Computed values

w-BN(10-10) surface, 6.6 Å film by GGA-PBEsol -> mean distance to the nearest neighbour 1.417 Å, distance between the film's outermost nuclei 7.047 Å, shortest distance between two atoms 1.417 Å
monoclinic Sn3S4Se2 (space group C2/m), 2D sheet, 1 layer by PBE+D3(BJ) -> mean distance to the nearest neighbour 2.607 Å, height between the outermost atoms 3.292 Å, lattice constant a 3.716 Å, lattice constant b 19.25 Å
Ni2PClBr2 (space group Pmm2), sheet, 1 layer by PBE+D3(BJ) -> mean distance to the nearest neighbour 2.343 Å, height between the outermost atoms 5.298 Å, lattice constant a 3.466 Å, lattice constant b 4.663 Å
In2CTe (space group R3m), (11-20) surface, 7.9 Å film by GGA-PBEsol -> mean distance to the nearest neighbour 2.322 Å, distance between the film's outermost nuclei 6.868 Å, shortest distance between two atoms 2.112 Å